First-principles data

When the reaction RuCl2(CO)2* → RuCl2(CO)* + CO* on Ru(0001) precovered with 4.9 I per nm² (1.02 nm² cell) is calculated with RPBE//rev-vdW-DF2 (remark: this method puts whole depositions too far uphill), the reaction energy E_rxn, non-interacting separate adsorbates is -1.09 eV. We ran RPBE//rev-vdW-DF2 on the decomposition of an adsorbed C6 chain to adsorbed CCCCC and a carbon adatom on silicon-terminated CoSi2(111) (chain-C6: a chain of bare carbon atoms) (remark: not checked against measurements; the surface itself rearranges) and found that its reaction energy E_rxn, non-interacting separate adsorbates is 0.87 eV.